When Ag(i) in 1T-HfS2 is calculated with r2SCAN+rVV10, the nearest-neighbour Ag–S distance, charge state +1 is 2.63 Å.